First-principles data

TPSS gives TaNbP₂O₁₀ in #6 (remark: doubtful) a conduction-band effective mass of 8.23 mₑ. HSE06 gives ScTlS2 in P63/mmc (+1.8% shear strain between [0001] and [1-100]) a calculated min. direct gap of 2.680 eV. HSEsol predicts that Li₂MnO₂ in #71 (remark: not the ground state; doubtful: the run may have ended in a false, metastable or unconverged electronic or spin state) has a net magnetic moment μ of 0.60 μ_B/atom. PBEsol predicts that hcp Ca in P63/mmc (started as Cmcm) has a ρ of 1.632 g/cc, a mean distance to the closest neighbouring atom of 3.846 angstrom, a lattice parameter a of 3.846 angstrom, a unit cell dimension c of 6.367 angstrom and a d_min(Ca–any atom) of 3.846 angstrom. Measurements on it find a = 3.98, c = 6.52 Å (hcp, above 450 C). Measurements on Ca (Fm-3m) find a density of 1.54 g/cm³ (given as relative density). PBE predicts that LaCo₄In₄ in #194 has a net magnetic moment μ of 0.00 μ_B/atom. PBEsol predicts that TiPtPd2Ge2 in P2/m (on the lattice of ZrPtPd2Ge2) has an electronic density of states near the Fermi level (within about 0.4 eV) of 0.708 states/eV per atom. PBEsol predicts that Hf3ZrMo8 in R3m (+1.6% biaxial strain in the (0001) plane) has a strain perpendicular to the (0001) plane of -1.627 %. rVV10 predicts that Hf₃NbN₄ in #166 (remark: doubtful: it includes the strain energy of another functional's geometry) has an E_form of -1.59 eV/atom.